Computed values

compound & symmetry & case & theory & result & lab value \\
\hline
ZrAs$_{2}$SeS$_{4}$ & C2 & without spin polarization & vdW-DF-cx & density 4.04 g/cm³ & - \\
Ba$_{2}$Al$_{5}$ & Cmcm & - & GGA-PBE & density 3.42 g/cm³; energy above competing phases 50 meV/atom; cohesive energy 3.19 eV/atom; states at Fermi level 0.68 per eV per atom & - \\
Sr(OH)$_{2}$ & P$\bar{3}$m1 & - & r2SCAN+rVV10 & density 3.25 g/cm³; energy above competing phases 23 meV/atom; cohesive energy 4.45 eV/atom & - \\
Ba$_{2}$Ni$_{5}$As$_{7}$ & P$\bar{4}$m2 & - & r²SCAN & density 6.38 g/cm³; cohesive energy 3.94 eV/atom; states at Fermi level 0.58 per eV per atom & - \\
Cu2SiSe3 & Cc & - & r²SCAN & density 5.25 g/cm³; energy above competing phases 19 meV/atom; cohesive energy 3.69 eV/atom & density = 5.237 g/cm³ (β, monoclinic, X-ray density) \\
Ca$_{2}$Hf$_{5}$O$_{12}$ & P1 & - & GGA-PBE & density 7.98 g/cm³; energy above competing phases 47 meV/atom; cohesive energy 7.21 eV/atom & - \\
Ca$_{6}$MoTeO$_{12}$ & R$\bar{3}$ & - & r²SCAN & density 3.91 g/cm³; cohesive energy 5.50 eV/atom & - \\
Br$_2$Cl$_4$Cs$_3$Gd & C2/c, monoclinic & - & GGA-PBE & density 3.02 g/cm³; energy above competing phases 10 meV/atom; cohesive energy 3.54 eV/atom & - \\